DFT results

crystal; case; method; remark; result
thermal RhAl ALD on the Al/Rh-terminated (110) face of RhAl with RhCl3 in the first half-cycle and Al(CH3CH(CH2)CH3)3 in the second; doses: 10 Pa for 2 s then 100 Pa for 10 s, with 5 s purges; a mean-field microkinetic model on RPBE//rev-vdW-DF2 (worse than guessing on published processes); "this model missed its lab check; growth from the precursor alone may be false; saturation is unsure, as dense layers rebuild the surface; unlimited, CVD-like growth from an endless supply of gas, off the film's composition"; "net growth per cycle of aluminum at a deposition temperature of 200 °C 0.00 atoms/nm²; net growth per cycle of rhodium at a deposition temperature of 200 °C 33 atoms/nm²; net growth per cycle of aluminum at a deposition temperature of 300 °C 0.00 atoms/nm²; net growth per cycle of rhodium at a deposition temperature of 300 °C 1300 atoms/nm²; net growth per cycle of aluminum at a deposition temperature of 400 °C 0.00 atoms/nm²; net growth per cycle of rhodium at a deposition temperature of 400 °C 14000 atoms/nm²"
TiCl4/purge/Al(CH3)3/purge thermal ALD cycle for TiAl on γ-TiAl(110) (Al-terminated); doses: 10 Pa for 2 s then 100 Pa for 10 s, with 5 s purges; a mean-field microkinetic model on r2SCAN+rVV10//rev-vdW-DF2 (worse than guessing on published processes); "this model missed its lab check; saturation is unsure, as dense layers rebuild the surface; the slab's lower magnetic state isn't used; no growth of TiAl, with solid TiC favoured; that may be false, as this functional puts deposition too far uphill; not yet steady; the outcome rests on a by-product's vapour pressure, which is very unsure"; "net growth per cycle of aluminum at a deposition temperature of 200 °C 0.022 atoms/nm²; net growth per cycle of titanium at a deposition temperature of 200 °C 0.0074 atoms/nm²"
thermal ALD of Al3Ti on Al-terminated Al3Ti(110) from TiCpCl3, then AlH3(N(CH3)3); doses: 10 Pa for 2 s then 100 Pa for 10 s, with 5 s purges; a mean-field microkinetic model on r2SCAN+rVV10//rev-vdW-DF2 (worse than guessing on published processes); "this model missed its lab check; the model has no sink for the precursor's carbon, so any that stays limits growth; the cycles deposit an excess of the co-reactant's metal; the co-reactant alone keeps depositing its own metal"; "net growth per cycle of aluminum at a deposition temperature of 200 °C 2.1e+06 atoms/nm²; net growth per cycle of titanium at a deposition temperature of 200 °C 0.00 atoms/nm²; net growth per cycle of aluminum at a deposition temperature of 300 °C 1.2e+07 atoms/nm²; net growth per cycle of titanium at a deposition temperature of 300 °C 0.00 atoms/nm²; net growth per cycle of aluminum at a deposition temperature of 400 °C 1.1e+07 atoms/nm²; net growth per cycle of titanium at a deposition temperature of 400 °C 0.095 atoms/nm²"
thermal ALD of RuAl on Al-terminated RuAl(100) using RuH2(PF3)4, Al(CH3)3 and H2 in sequence; doses: 10 Pa for 2 s then 100 Pa for 10 s then 100 Pa for 10 s, with 5 s purges; a mean-field microkinetic model on r2SCAN+rVV10//rev-vdW-DF2 (worse than guessing on published processes); "this model missed its lab check; growth from the precursor alone may be false; no growth of RuAl, with solid C favoured; that may be false, as this functional puts deposition too far uphill"; "net growth per cycle of aluminum at a deposition temperature of 100 °C 0.00 atoms/nm²; net growth per cycle of ruthenium at a deposition temperature of 100 °C 0.00 atoms/nm²"
thermal ALD of Al3Ta on Al-terminated Al3Ta(110) from Ta(CH3)3Cl2, then Al(CH3)3, then H2; doses: 10 Pa for 2 s then 100 Pa for 10 s then 100 Pa for 10 s, with 5 s purges; a mean-field microkinetic model on r2SCAN+rVV10//rev-vdW-DF2 (worse than guessing on published processes); "this model missed its lab check; growth from the precursor alone may be false; the model has no sink for the precursor's carbon, so any that stays limits growth; saturation is unsure, as dense layers rebuild the surface; the cycles deposit an excess of the co-reactant's metal, with solid C favoured; the co-reactant alone keeps depositing its own metal"; "net growth per cycle of aluminum at a deposition temperature of 400 °C 69 atoms/nm²; net growth per cycle of tantalum at a deposition temperature of 400 °C 0.094 atoms/nm²"
thermal ALD of NiAl on Al/Ni-terminated NiAl(110) from NiCl2, then AlH(CH3)2; doses: 10 Pa for 2 s then 100 Pa for 10 s, with 5 s purges; a mean-field microkinetic model on optB88-vdW//rev-vdW-DF2 (worse than guessing on published processes); "this model missed its lab check; growth from the precursor alone may be false; saturation is unsure, as dense layers rebuild the surface; unlimited, CVD-like growth from an endless supply of gas, off the film's composition, with solid C favoured; the amount may depend on the film's assumed reach; the co-reactant alone keeps depositing its own metal"; "net growth per cycle of aluminum at a deposition temperature of 400 °C 530 atoms/nm²; net growth per cycle of nickel at a deposition temperature of 400 °C 34 atoms/nm²"
thermal ALD of Al3Sc on Al/Sc-terminated Al3Sc(111) from Sc(Me-amd)Cp2, then AlI3, then H2; doses: 10 Pa for 2 s then 100 Pa for 10 s then 100 Pa for 10 s, with 5 s purges, Me-amd: N,N'-dimethylacetamidinate; a mean-field microkinetic model on r2SCAN+rVV10//rev-vdW-DF2 (worse than guessing on published processes); "this model missed its lab check; the model has no sink for the precursor's carbon, so any that stays limits growth; saturation is unsure, as dense layers rebuild the surface; no growth of Al3Sc, with solid AlN favoured; that may be false, as this functional puts deposition too far uphill; not yet steady"; "net growth per cycle of aluminum at a deposition temperature of 300 °C -0.022 atoms/nm²; net growth per cycle of scandium at a deposition temperature of 300 °C -0.0073 atoms/nm²"
CoAl deposition on CoAl(110) (Al/Co termination) by two-step thermal ALD with CoCl2 dosed before AlH3(N(CH3)3); doses: 10 Pa for 2 s then 100 Pa for 10 s, with 5 s purges; a mean-field microkinetic model on r2SCAN+rVV10//rev-vdW-DF2 (worse than guessing on published processes); "this model missed its lab check; growth from the precursor alone may be false; the slab's lower magnetic state isn't used; unlimited, CVD-like growth from an endless supply of gas, off the film's composition, with solid C favoured; the amount may depend on the film's assumed reach; the co-reactant alone keeps depositing its own metal"; "net growth per cycle of aluminum at a deposition temperature of 200 °C 3.6e+06 atoms/nm²; net growth per cycle of cobalt at a deposition temperature of 200 °C 46 atoms/nm²; net growth per cycle of aluminum at a deposition temperature of 300 °C 15000 atoms/nm²; net growth per cycle of cobalt at a deposition temperature of 300 °C 48 atoms/nm²; net growth per cycle of aluminum at a deposition temperature of 400 °C 380000 atoms/nm²; net growth per cycle of cobalt at a deposition temperature of 400 °C 50 atoms/nm²"